Simulation summary

rhombohedral SbScO3 [R3m] by r2SCAN → density 4.800 g/cm³, average nearest-neighbour interatomic distance 2.013 angstrom, unit-cell parameter a 5.867 angstrom, c-axis lattice parameter 7.477 angstrom, mean bond length between the Sc site and its 5 nearest neighbours 2.122 angstrom
D03 Cu3Al, [111] axis strained by +1%, remaining dimensions unchanged by HSE06 → density of states within about 0.2 eV of the Fermi energy 0.212 states/eV per atom, ⟨v_F⟩ 14.87 10⁵ m/s
In3BP3As [P3m1] by r2SCAN → density 4.744 g/cm³, average nearest-neighbour interatomic distance 2.361 angstrom, unit-cell parameter a 3.979 angstrom, c-axis lattice parameter 13.35 angstrom, mean bond length between the B site and its 4 nearest neighbours 2.277 angstrom
hexagonal Ti5Al4 [P63/mcm] by r2SCAN → density of states within about 0.4 eV of the Fermi energy 0.777 states/eV per atom
monoclinic strontium tetrasulfide [C2/c] by MS-PBEl → density of states within about 0.2 eV of the Fermi energy 0.467 states/eV per atom
orthorhombic Cs2PdF3I [Amm2] by DD-r²SCANH → calculated E_g^dir 4.139 eV
Mg2CdZn2Te5 [I-4m2] by PBEsol → harmonic mean of the directional hole effective masses 0.278 m0
rhombohedral Sc2Al3BN6 [R3], +1% biaxial strain parallel to (0001) by LC-ωPBE → calculated E_g 9.67 eV
tetragonal La2Pd4As3Sb [P-4m2] by N12 → density of states within about 0.2 eV of the Fermi energy 0.490 states/eV per atom
BeNaAgSiSe4 [C2] by PBEsol → m_e* 0.19 m0
CoPdNi5 [Imm2] by PET-OMat-S (machine-learned potential) → bulk modulus K 185 GPa
triclinic C10H10Cl2CdN6O2 [P-1] by r²SCAN+D3(BJ) (remark: doubtful) → m_e* 4.51 m0
orthorhombic ZrAuAl [Pnma] by PET-MAD-S 1.6 (machine-learned potential) → bulk modulus K 131 GPa
tetragonal Ti2WFe3 [P4/mmm] by MACE-MPA-0 (machine-learned potential) → G_Hill 79.86 GPa, Hill Young's modulus E_H 208.6 GPa, c11 257.2 GPa, c12 97.14 GPa, c13 160.6 GPa, c33 293.6 GPa
tetragonal Cu2CdSiSe4 [I-42m] by r2SCAN → unit-cell parameter a 5.735 angstrom, c-axis lattice parameter 10.89 angstrom, density 5.410 g/cm³, average nearest-neighbour interatomic distance 2.377 angstrom
monoclinic AuNiS2 [P2/c] by PET-OMat-S (machine-learned potential) → G_Hill 29.01 GPa, Hill Young's modulus E_H 78.64 GPa, Poisson's ratio (Voigt–Reuss–Hill average) 0.355, longitudinal sound velocity v_l (polycrystalline) 4.111 km/s, polycrystalline transverse sound velocity 1.948 km/s, Debye temperature from elastic constants 252.0 K